Simulation summary

Q: What does GGA-PBE give for GaInSc2N4 (space group Pmm2) (remark: doubtful: it includes the strain energy of another functional's geometry)?
A: The energy of mixing from ScInN2 and ScGaN2 in the Pmmn structure is 22.32 meV/atom.